Simulation summary

With DD-PBE0 on HSE06 geometries, we obtain for the (Nb_Zr–H_i) defect complex in baddeleyite (zirconium oxide) (charge +1, spin 1/2, about C1 symmetry, nucleus: O with 1 Nb at 2.08 Å and 3 Zr at 2.17 to 2.27 Å, 2.08 Å from the atom with the most spin) an isotropic ¹⁷O hyperfine constant A_iso of -0.51 MHz, an axial component of the ¹⁷O hyperfine tensor, (A∥ − A_iso)/2 of -6.64 MHz, a nuclear quadrupole coupling constant of ¹⁷O of -1.28 MHz and a net spin within the atom's Voronoi cell of 0.049 electrons.
With r2SCAN on HSE06 geometries, we obtain for Be on Ga's site next to Ti on Ga's site in beta-Ga2O3 (C2/m) (charge +1, spin 1/2, on the Ga site with 4 O at a mean 1.84 Å and the Ga site with 6 O at a mean 2.00 Å, about Cs symmetry, nucleus: O with 1 Be at 1.92 Å and 2 Ga at 2.10 Å, with the most spin) (remark: in a test radical the isotropic part was over 25% off the all-electron value) an isotropic ¹⁷O hyperfine constant A_iso of -102 MHz and an axial component of the ¹⁷O hyperfine tensor, (A∥ − A_iso)/2 of -123 MHz.
Calculations on the (N_O–Sc_Hf) defect complex in monoclinic hafnium dioxide (charge -1, spin 1/2, on the O site with 4 Hf at a mean 2.20 Å, about C1 symmetry, nucleus: O with 4 Hf at 2.12 to 2.29 Å, 2.61 Å from the atom with the most spin) with PBEsol on HSE06 geometries (remark: this charge is never the stable one) yield an isotropic ¹⁷O hyperfine constant A_iso of -9.65 MHz, an axial component of the ¹⁷O hyperfine tensor, (A∥ − A_iso)/2 of -5.47 MHz and a net spin within the atom's Voronoi cell of 0.033 electrons.
Calculations on the (Ga_Al–Hf_Al) defect complex in alpha-aluminium oxide (charge 0, spin 1/2, about C3 symmetry, nucleus: O with 3 Al at 1.85 to 2.00 Å and 1 Ga at 1.87 Å, 1.87 Å from the atom with the most spin, mean of 3 alike) with r2SCAN on HSE06 geometries (remark: this charge is never the stable one; in a test radical the isotropic part was over 25% off the all-electron value) yield an isotropic ¹⁷O hyperfine constant A_iso of -36.4 MHz and an axial component of the ¹⁷O hyperfine tensor, (A∥ − A_iso)/2 of -4.72 MHz.